Simulation summary

Crystal; Symmetry; System; lab value; Method; Remark; Ionization potential (IP) [eV]
AlBN2; Pmc21; (0 1 0) facet, 15.1 Å film; -; vdW-DF; -; 5.24
AlN; Fm-3m; (001) surface, 4.0 Å film; AlN (P63mc): ionisation energy 9.5 eV (air-exposed epitaxial film, unchanged after sputter and anneal, synchrotron ARUPS); rVV10; -; 5.04
Al6SbP2As3; P31m; (10-10) facet, 12.0 Å film; -; PW91; -; 5.43
Mo2S3Se; Pmn21; sheet, 2 layers; -; DFT (LDA); doubtful; 5.90